formula	system	method	remark	bond dissociation energy at 0 K [eV]
the gas-phase dissociation FeBr2(CO)4 → FeBr(CO)4 + Br	-	ωB97M-V//ωB97X-D3(BJ)	not checked against measurements; the double hybrid and the other functionals disagree	2.21
dissociation of CH₃CF₂CH₃ into CH₃CF₂CH₂ and H in the gas phase	parent molecule: 2,2-difluoropropane	r2SCAN-D4//ωB97X-D3(BJ)	not checked against measurements	4.21
the gas-phase dissociation HfCl3(NEt2) → HfCl2(NEt2) + Cl	-	PBE0-D3(BJ)//ωB97X-D3(BJ)	not checked against measurements	5.27
the gas-phase dissociation HfMe → Hf + CH3	-	PBE0-D3(BJ)//ωB97X-D3(BJ)	not checked against measurements; an atom's spin-orbit lowering may be too small	2.96
gas-phase dissociation Zn(OiPr)2 → Zn(OiPr) + OiPr	-	PBE0-D3(BJ)//ωB97X-D3(BJ)	not checked against measurements	3.47
the gas-phase dissociation Zr(vinyl)(OMe)3 → Zr(vinyl)(OMe)2 + OCH3	-	r2SCAN-D4//ωB97X-D3(BJ)	not checked against measurements	4.67
dissociation of CrO₂Br into CrOBr and O in the gas phase	-	ωB97M-V//ωB97X-D3(BJ)	not checked against measurements; unsure, as CCSD(T) disagrees; the double hybrid and the other functionals disagree	4.17
gas-phase dissociation InH(NEt2) → InH + NEt2	-	B2GP-PLYP-D3(BJ)//ωB97X-D3(BJ)	not checked against measurements	1.12
B + F dissociation channel of the isolated BF molecule	-	B2GP-PLYP-D3(BJ)//ωB97X-D3(BJ)	not checked against measurements	7.72
the gas-phase dissociation Mg(O2CH)2 → Mg(O2CH) + O2CH	-	ωB97M-V//ωB97X-D3(BJ)	not checked against measurements	5.72
the gas-phase dissociation Fe(allyl) → Fe + allyl	-	ωB97M-V//ωB97X-D3(BJ)	not checked against measurements; a ground state's spin is unsure	1.09
dissociation of Mo(O)HCl into Mo(O)H and Cl in the gas phase	-	PBE0-D3(BJ)//ωB97X-D3(BJ)	not checked against measurements	4.64
dissociation of ClO₂F into ClOF and O in the gas phase	-	CCSD(T)//ωB97X-D3(BJ)	not checked against measurements	2.99
dissociation of WCl₄Br into WCl₄ and Br in the gas phase	-	ωB97M-V//ωB97X-D3(BJ)	not checked against measurements	1.93
dissociation of C₂HF₅ into C₂F₅ and H in the gas phase	parent molecule: pentafluoroethane	ωB97M-V//ωB97X-D3(BJ)	not checked against measurements	4.37
gas-phase dissociation MoMeF4 → MoF4 + CH3	-	ωB97M-V//ωB97X-D3(BJ)	not checked against measurements	1.82
gas-phase dissociation AlMe3(AsH3) → AlMe3 + AsH3	-	B2GP-PLYP-D3(BJ)//ωB97X-D3(BJ)	not checked against measurements	0.37
dissociation of N₂O into NO and N in the gas phase	parent molecule: nitrous oxide	ωB97M-V//ωB97X-D3(BJ)	not checked against measurements	4.88
gas-phase dissociation SbH2(SMe) → SbH2 + SMe	-	CCSD(T)//ωB97X-D3(BJ)	not checked against measurements	2.33
gas-phase dissociation InMe(OSiMe3) → InMe + OSiMe3	-	B2GP-PLYP-D3(BJ)//ωB97X-D3(BJ)	not checked against measurements	2.75
dissociation of AsF₃ into AsF₂ and F in the gas phase	-	PBE0-D3(BJ)//ωB97X-D3(BJ)	not checked against measurements	4.83
dissociation of Hf(GeH₃)Cl₃ into Hf(GeH₃)Cl₂ and Cl in the gas phase	-	r2SCAN-D4//ωB97X-D3(BJ)	not checked against measurements	5.45
dissociation of gaseous Ru(CO)₃(N₂) into Ru(CO)₂(N₂) and CO	-	ωB97M-V//ωB97X-D3(BJ)	not checked against measurements	1.56
dissociation of gaseous SnH(CF₃) into SnH and CF₃	-	PBE0-D3(BJ)//ωB97X-D3(BJ)	not checked against measurements	2.22
the gas-phase dissociation ZrCl3(OEt) → ZrCl2(OEt) + Cl	-	ωB97M-V//ωB97X-D3(BJ)	not checked against measurements	4.98
gas-phase dissociation RhCp(chd) → RhCp + chd	chd: 1,3-cyclohexadiene	ωB97M-V//ωB97X-D3(BJ)	not checked against measurements	3.11
the gas-phase dissociation BCl2(acac) → BCl(acac) + Cl	acac: acetylacetonato	PBE0-D3(BJ)//ωB97X-D3(BJ)	not checked against measurements	3.27
gas-phase dissociation TiEtCl → TiEt + Cl	-	r2SCAN-D4//ωB97X-D3(BJ)	not checked against measurements	5.06
dissociation of GeOI into GeO and I in the gas phase	-	ωB97M-V//ωB97X-D3(BJ)	not checked against measurements	0.20
dissociation of SiCl₂I into SiCl₂ and I in the gas phase	-	PBE0-D3(BJ)//ωB97X-D3(BJ)	not checked against measurements	1.62
gas-phase dissociation Mo(vinyl)F5 → MoF5 + C2H3	-	ωB97M-V//ωB97X-D3(BJ)	not checked against measurements	1.28
dissociation of SiH₂FI into SiHFI and H in the gas phase	-	r2SCAN-D4//ωB97X-D3(BJ)	not checked against measurements	3.66